Simulation summary

DFT-HSE06 run on rhombohedral AlF3, rhodium replacing aluminum (remark: this charge state isn't settled) finished: nearest-neighbour Rh–F distance, charge state -1 = 2.00 Å, distance of the Rh atom from the lattice site, charge -1 = 0.00 Å, nearest-neighbour Rh–F distance, charge state -2 = 2.21 Å, distance of the Rh atom from the lattice site, charge -2 = 0.00 Å